AlBN2(11-20) surface (R3m), film 7.2 angstroms in thickness; rev-vdW-DF2; ionization energy 5.03 eV
rutile (titania), (001)-oriented surface, film 4.5 angstroms in thickness; Buckingham (force field); surface energy 2.53 J/m²; vs lab value: TiO2 (rutile, P42/mnm): mean surface energy = 2.2 J/m² (anhydrous surface)
O5SbTa (C2/m), neutral Ta monovacancy, 28-atom simulation cell, with respect to the elemental phases; LDA (remark: doubtful: it includes the strain energy of another functional's geometry); formation energy 18.45 eV
IrRhZnGe (F-43m), (110) surface, 4.3 Å film; PBE; mean distance to the nearest neighbour 2.584 Å; distance between the film's outermost nuclei 2.619 Å; shortest distance between two atoms 2.542 Å
AgGaSeTe(11-20) surface (P3m1), film 5.8 angstroms in thickness; PBEsol; mean distance to the nearest neighbour 2.508 Å; distance between the film's outermost nuclei 5.233 Å; shortest distance between two atoms 2.427 Å
ordered NiGe0.5Si0.5(100) surface (P2_1), film 4.6 angstroms in thickness; PBEsol; surface energy 0.89 J/m²
Al3GaIn8P12 (P1); PET-OMAD-S (machine-learned potential); formation energy -0.30 eV per atom
1T-platinum diselenide, free-standing 2D crystal, 2 monolayers; LDA; ionization energy 5.04 eV